Simulation summary

The reaction InMe3 → InMe2* + Me* (dissociative adsorption) on (0001) face of ruthenium with 0.25 monolayer of atomic oxygen in a (2×2) superstructure on threefold hcp sites (surface cell area 1.01 nm²) was studied in r²SCAN+rVV10 (remark: the saddle covers only a later part of the step; the saddle may be that of another motion), where its transition-state interatomic distance of the In–C bond broken in the reaction equals 2.72 Å and its minimum possible magnitude of the imaginary frequency at the saddle point equals 29 cm^-1.